First-principles data

PET-OMAD-S (machine-learned potential) gives Hf-site Nb (site 1 of 2) in Hf2InTe4 [P2/m] (1 of 8 replaced) a substitution energy of 1.28 eV.